Simulation summary

harmonic transition-state theory on optB88-vdW//rev-vdW-DF2 predicts that the reaction Ni(tmeda)(C2H5)Cl* → Ni(tmeda)Cl* + C2H5* on Al-terminated Ni2Al3(10-11) (tmeda: tetramethylethylenediamine) (remark: the same calculation in rev-vdW-DF2 missed its lab check on barriers; a bond is so stretched that an adsorbate may be little more than its pieces; a pose with a barely broken bond is lower) has a log₁₀ of the forward rate constant kf (s⁻¹) at 200 °C of 9.6, a log₁₀ of the forward rate constant kf (s⁻¹) at 300 °C of 10.2 and a log₁₀ of the forward rate constant kf (s⁻¹) at 400 °C of 10.6.
rev-vdW-DF2//r²SCAN+rVV10 gives atomic N adsorbed on α-quartz SiO2(0001) with 9.7 F per nm² (coverage 0.70 per nm², reacted: NO (with O from the surface, on Si)) (remark: not checked against measurements; other products may be lower) a reactive chemisorption energy, gas-phase reference (negative = exothermic) of -1.02 eV.
r²SCAN on r²SCAN+rVV10 geometries gives Br_Se-substituted γ-InSe (R3m) at an Br fraction of 3.12% on the Se site, 5.3×10²⁰ cm⁻³ (bulk layered host, neutral dopant superlattice, site next to 3 In on the +z side of its layer, pristine r2SCAN+rVV10 lattice constants, dopant site symmetry 3m, without spin-orbit coupling) (remark: the same calculation in HSE06 missed its lab check; another form is close in energy, and other methods may prefer it; the sampled k-points may miss some valleys) an electron optical effective mass of 0.357 m_e and an unscreened plasma frequency of 1.43 eV.
r²SCAN gives an In atom (bonded to 6 O; 4.00 Å from the defect) at an O vacancy with one H 3.2 Å away (charge -1; as H on metal; the missing O was bonded to 4 Zn; the metals nearest to the vacant site are Zn at 1.5 Å, Zn at 1.6 Å, Zn at 2.0 Å, Zn at 2.7 Å and Zn at 3.2 Å) in indium zinc oxide (amorphous, 1 In per 3 Zn) (remark: such values missed their lab check, which had only other elements; a learned potential made the glass; it may ionize in a larger cell; metals trap two of the electrons, and in HSE06 such forms are almost never as stable as charge +1) a ¹¹⁵In NQCC (C_Q) of -155 MHz and an asymmetry parameter of the nuclear quadrupole interaction of 0.63.
r²SCAN+rVV10 gives the etch step (*Si)(*SiH)2Si• + Br2(g) → (*Si)(*SiH)2SiBr + Br(g) (the dangling bond taking Br from Br2) on slab of Si(110) whose top-layer atoms are each capped with one H (1.25 nm² slab model) (remark: not checked against measurements; without the halogen atom's spin-orbit coupling) a ΣE(isolated products) − ΣE(isolated reactants) of -1.42 eV and an energy of the adsorbed products relative to the separated reactants of -1.92 eV.
rev-vdW-DF2 predicts that atomic I on Ru(0001) pre-covered by 1,1,1,5,5,5-hexafluoropentane-2,4-dionate at 1.3 per nm² (1.59 nm² cell, hfac: hexafluoroacetylacetonate) (remark: this method missed its lab check on clean surfaces; the clean surface's cell may differ in width) has a shift in adsorption energy vs. the clean surface (positive if weaker) of -0.03 eV.
BEEF-vdW on rescaled rev-vdW-DF2 geometries gives a subsurface H interstitial at the Ir(211) stepped surface (11 H* per cell, areal density 15.1 nm⁻², weakest-binding one moved to its minimum-energy site in the first 2.15 Å under the surface, other H* staying adsorbed) (remark: the same calculation in rev-vdW-DF2 missed its lab check on pure metals) an energy relative to adsorbed H of 1.24 eV.
PBEsol ΔSCF on HSE06 geometries gives an added O atom (bonded to 2 Si at 1.61 to 1.62 Å with an angle of 160°; 7.9 Å into the Si from the interface) at interstitial O (charge 0; 7.9 Å into the Si from the interface) in a stack of SiO2-on-silicon system with (110) substrate orientation (remark: atoms' shifts narrowly missed their lab check; one small model of the interface; includes this model's interface dipole) an EB − ⟨EB⟩ for O 1s (average taken inside the amorphous SiO2 without the defect) of -1.63 eV, an initial-state contribution to the O 1s core-level shift relative to the mean line position inside defect-free amorphous SiO2 of -0.07 eV and a ΔBE(O 1s), final-state component, w.r.t. avg. BE inside defect-free a-SiO2 of -1.56 eV.
LDA on rescaled PBEsol geometries gives a step-edge kink (close-packed B step with triangular microfacets) on the (111) facet of cubic Al in Fm-3m (using the kinked (9 11 5) surface without reconstruction, kink separation 7.1 Å, terraces of width 8.2 Å) (remark: the same calculation in r2SCAN+rVV10 missed its lab check; not converged with the slab's thickness or the k-mesh) an E_kink of 93 meV, an estimated mean separation of thermally excited kinks (25 °C, independent-kink approximation) of 5.5 nm, an estimated mean separation of thermally excited kinks (200 °C, independent-kink approximation) of 1.7 nm and an estimated mean separation of thermally excited kinks (400 °C, independent-kink approximation) of 0.99 nm.
HSE06 on r²SCAN geometries gives a Ga atom (bonded to 4 O; 3.36 Å from the defect) at an O vacancy holding one H (charge -1; as H on metal; the missing O was bonded to 1 In, 1 Ga and 1 Zn; nearest metals Zn at 1.7 Å, In at 2.0 Å, Ga at 2.6 Å, Ga at 3.4 Å and Ga at 3.6 Å) in amorphous InGaZnO4 generated with a cooling rate of 3 K/ps (remark: such values missed their lab check; a learned potential made the glass; metals trap two of the electrons, and in HSE06 such forms are almost never as stable as charge +1) a C_Q(⁷¹Ga) of 19.3 MHz.
RPBE on rescaled rev-vdW-DF2 geometries predicts that F in-diffusion at Ni/Si-terminated NiSi(010) (lattice parameters b < a < c, 1.7 F atoms per nm², most stable surface site → most stable site 0–2.15 Å deep) (remark: not checked against measurements; the saddle leads to a state with a displaced host atom) has an energy barrier for the entire pathway, neglecting zero-point vibrational energy of 4.05 eV.
r²SCAN with HSE06 band edges predicts that a Co dopant on a Ta site in B-Ta2O5 in C2/c (dopant-favourable growth limit, (Δμ_Co, Δμ_Ta) = (-1.77, -8.07) eV with respect to the elements) (remark: not checked against measurements) has a defect formation energy ΔHD,q (q = -1, EF = EV) of 4.94 eV, a defect formation energy ΔHD,q (q = -2, EF = EV) of 6.61 eV, a defect formation energy ΔHD,q (q = -3, EF = EV) of 9.36 eV and a defect formation enthalpy with the Fermi energy at midgap of 1.87 eV.
r²SCAN gives a Fe dopant on a Ta site in hexagonal TaSi2 in P6_222 a Fe Bader charge of 0.26 e, a local magnetic moment on Fe of 2.17 μ_B, a relaxation volume ΔV_rel of -5.5 Å³, a minimum Fe-Si distance of 2.53 Å and a minimum Fe-Ta distance of 3.25 Å.
PBEsol on r²SCAN geometries predicts that vacancy-mediated migration of Be in orthorhombic TiSi2 in Fddd (substitutional on the Si site, paired with V_Si, lattice parameters a < b < c) (remark: the same calculation in r2SCAN missed its lab check) has a diffusion activation energy at constant vacancy concentration of 0.68 eV.
r²SCAN+rVV10 gives a MgO/BeO superlattice (rock salt, (111) orientation) (alternating 4 and 2 cation layers, stress-free, space group P21/m) (remark: not checked against measurements) an effective coordination number (ECoN) of Be of 3.6, a maximum deviation of beryllium from its ideal crystallographic position of 1.30 Å and a maximum deviation of oxygen from its ideal crystallographic position of 1.22 Å.
HSE06 predicts that W_Ga with an additional H near the a-SiO2/a-InGaZnO4 interface, model 2 (6.8 Å into the a-InGaZnO4 from interface 1) (remark: one site in one model; includes a wider rearrangement of the stack; an unsure charge correction; not checked against measurements) has a H binding energy relative to interstitial H 5.0 Å into a-InGaZnO4, positive if bound, EF at the VBM of a-InGaZnO4 of 0.10 eV, an energy to release H to an interstitial site 5.0 Å into amorphous InGaZnO4, Fermi level at mid-gap of amorphous InGaZnO4 of 0.10 eV and a hydrogen binding energy with respect to interstitial H 5.0 Å into amorphous InGaZnO4 (positive = bound), Fermi level at the conduction-band minimum of amorphous InGaZnO4 of 0.10 eV.
r²SCAN gives an O atom (bonded to 2 In and 1 Ga; 3.04 Å from the defect) at an O vacancy (charge 0; the missing O was bonded to 3 In and 1 Ga; nearest metals Ga at 1.5 Å, In at 2.0 Å, In at 2.4 Å, In at 2.5 Å and Ga at 3.5 Å) in indium gallium oxide (amorphous, 1 In per 1 Ga) (remark: such values missed their lab check; a learned potential made the glass) a ¹⁷O quadrupolar coupling constant C_Q of 4.71 MHz and an asymmetry parameter of the nuclear quadrupole interaction of 0.04.
r²SCAN on r²SCAN+rVV10 geometries gives a free-standing (001) film of 6 cation layers cut from tetragonal (P42/nmc) Hf0.5Zr0.5O2 (indexed on a 3.6 × 3.6 × 5.2 Å cell, Hf and Zr in alternate planes, with 1 × (O replaced by 2 Cl) on each face per 26 Å² cell) (remark: not checked against measurements; it may have no barrier to the lower form; only metastable) a specific surface energy (mean of both faces, relative to the crystal and free HCl and H2O at 0 K) of 1.3 J/m2 and an E_rel w.r.t. bulk monoclinic P21/c, HCl(g) and H2O(g) at 0 K of 464.9 meV per cation.
HSE06-D3(BJ)//r²SCAN+rVV10 gives the etch step *OH + *OH → *O + H2O(g) (H2O forming from OH and a neighbouring OH; once the site has reacted with 2 HF) on bare (-111) surface of monoclinic HfO2 (A = 1.31 nm² per surface cell) (remark: not checked against measurements; a better way to the gas may need less; a higher saddle may lie on the way; other bonds change too; the initial surface may have a lower form; the reference surface relaxed to a lower form; the saddle covers only a later part of the step) an overall activation energy with desorption included, taken as the largest climb from any state to a later one of 3.07 eV.
HSE06 predicts that a pair made of a F dopant on a N site and a Ga-site vacancy in wurtzite GaN (most stable configuration of each charge state) (remark: not checked against measurements) has a defect relaxation volume for q = 0 of 4.9 Å³, a slope of the defect formation energy versus biaxial strain in the (001) plane (tensile positive) for charge state 0 of -94 meV/%, a strain sensitivity of the defect formation energy under [100] uniaxial tensile stress, signed minimum over orientations (q = 0) of -43 meV/% and a maximum ∂E_form/∂ε over orientations, uniaxial tension along [100] with lateral relaxation, charge state 0 of -15 meV/%.
RPBE gives an O-vacancy defect near the HfO2(100) (orthorhombic)/SiO2 (amorphous) interface (1.8 Å into the orthorhombic HfO2 from interface 1, total charge 0, reaction: the O vacancy + H2 → 2 H on its cations) (remark: one path at one site in one model; an end point may not be fully relaxed; more than one step, with one saddle converged; not checked against measurements) an energy of the transition state with respect to the neutral site plus free H2 of 0.86 eV.
r²SCAN predicts that the 16 O atoms (those within 4 Å of the defect) at an O vacancy with one H 2.0 Å away (charge -1; as H on metal; the missing O was bonded to 3 Ga; the metals nearest to the vacant site are Ga at 1.2 Å, Ga at 1.5 Å, Ga at 2.9 Å, Ga at 3.3 Å and Ga at 3.5 Å) in gallium zinc oxide (amorphous, 5 Ga per 1 Zn) (remark: not checked against measurements; a learned potential made the glass; metals trap two of the electrons; includes a lasting rearrangement of the glass; without the cell's charged background, about 0.2 eV higher per unit of positive charge) has a mean initial-state O 1s core-level shift (CLS) in binding energy vs. the same atoms without the defect of -0.12 eV.
rev-vdW-DF2 predicts that the band of the less bonded N-H stretch of hydrogen-bonded NH2 bonded to Hf and Si (one mode per cell) at the reacting site after the step N-H* + HfCl4 → N-HfCl3* + HCl on β-Si3N4(0001) surface terminated with 6.0 NH2 and 6.0 NH per nm² (A_cell = 1.5 nm²) (remark: not checked against measurements; the product may have lower forms) has an IR intensity per cell with the field normal to the surface of 0.3 km/mol.
PBE0-D3(BJ) on r²SCAN+rVV10 geometries predicts that one triplet O2 molecule in borosilicate glass (Si30B8O72 model, Si:B = 15:4) (lowest-energy site in one cell, centered 3.22 Å from the nearest atom of the pristine glass, shortest contact O–B 3.16 Å) (remark: not checked against measurements; the glass is a bond-switching model; the search can miss sites where the gas takes an electron or reacts) has a dissolution energy (referenced to the free gas, negative if favorable) of -0.22 eV.